Calculated properties

[GGA-PBE] Pd9PtFe2 (space group P4/mmm, tetragonal): D_calc = 11.71 g/cm^3, mean nearest-neighbor separation = 2.721 angstrom, lattice parameter along the a axis = 3.916 angstrom, unit cell dimension c = 11.69 angstrom, mean bond length between the Pd site and its 12 nearest neighbours = 2.765 angstrom
[GGA-PBE] SiC (space group P63/mmc, hexagonal), pressurized to 10 GPa: D_calc = 4.048 g/cm^3, mean nearest-neighbor separation = 2.019 angstrom, minimum pair distance r_min around Si sites = 2.019 angstrom [experiment: SiC (4-layer polytype, P63mc) at ambient pressure: density = 3.19 g/cm³ (ceramic, sintered, mixed 4H/6H, powder with 0.22 wt% O)]
[GGA-PBEsol] Pd2In3Al (space group Cmmm): D_calc = 7.951 g/cm^3, mean nearest-neighbor separation = 2.643 angstrom, lattice parameter along the a axis = 8.823 angstrom, cell parameter along the b axis = 12.49 angstrom, unit cell dimension c = 4.430 angstrom, mean bond length between the Pd site and its 8 nearest neighbours = 2.708 angstrom
[GGA-PBEsol] BaCaNb2O6 (space group P4/mmm): D_calc = 5.839 g/cm^3, mean nearest-neighbor separation = 2.165 angstrom, lattice parameter along the a axis = 4.029 angstrom, unit cell dimension c = 8.046 angstrom, mean bond length between the Ba site and its 12 nearest neighbours = 2.888 angstrom
[GGA-PBE] Pd3Pt2Fe3 (space group P-4m2, tetragonal): D_calc = 12.68 g/cm^3, mean nearest-neighbor separation = 2.707 angstrom, lattice parameter along the a axis = 3.850 angstrom, unit cell dimension c = 7.752 angstrom, mean bond length between the Pd site and its 12 nearest neighbours = 2.732 angstrom
[r²SCAN] TaZr (space group P-3m1, trigonal): D_calc = 11.01 g/cm^3, mean nearest-neighbor separation = 3.000 angstrom, lattice parameter along the a axis = 3.000 angstrom, unit cell dimension c = 10.54 angstrom, mean bond length between the Zr site and its 12 nearest neighbours = 3.110 angstrom
[GGA-PBEsol] Sn2Mg2STe3 (space group Pmmm, orthorhombic): D_calc = 5.466 g/cm^3, mean nearest-neighbor separation = 2.914 angstrom, lattice parameter along the a axis = 4.181 angstrom, cell parameter along the b axis = 6.068 angstrom, unit cell dimension c = 8.392 angstrom, mean bond length between the Mg site and its 6 nearest neighbours = 2.986 angstrom
[rev-vdW-DF2] FeInPI (space group P4mm, tetragonal): D_calc = 5.482 g/cm^3, mean nearest-neighbor separation = 2.567 angstrom, lattice parameter along the a axis = 3.087 angstrom, unit cell dimension c = 10.44 angstrom, mean bond length between the Fe site and its 5 nearest neighbours = 2.340 angstrom
[PBE+D3(BJ)] BiAuTe2 (space group P3m1, trigonal): D_calc = 8.415 g/cm^3, mean nearest-neighbor separation = 2.895 angstrom, unit cell dimension c = 7.577 angstrom, avg. 1NN shell distance (Te site) = 2.921 angstrom
[PBE+D3(BJ)] TiSSe (space group P21/m, monoclinic): D_calc = 4.552 g/cm^3, mean nearest-neighbor separation = 2.448 angstrom, lattice parameter along the a axis = 5.721 angstrom, cell parameter along the b axis = 3.421 angstrom, unit cell dimension c = 5.924 angstrom, β (conventional cell) = 90.70 deg
[PBE+D3(BJ)] WReS2Se2 (space group P3m1, trigonal): D_calc = 8.997 g/cm^3, mean nearest-neighbor separation = 2.441 angstrom, lattice parameter along the a axis = 3.185 angstrom, unit cell dimension c = 12.44 angstrom, mean bond length between the Re site and its 6 nearest neighbours = 2.469 angstrom
[r²SCAN] zinc-blende HgSe (space group F-43m), +2.4% biaxial strain in the (001) plane: D_calc = 7.746 g/cm^3, mean nearest-neighbor separation = 2.692 angstrom, min. Se–1NN distance = 2.692 angstrom, largest Se–ligand distance in the first coordination shell = 2.692 angstrom, strain component in the direction normal to (001) = -3.748 % [experiment: unstrained HgSe (sphalerite, F-43m): density = 8.25 g/cm³]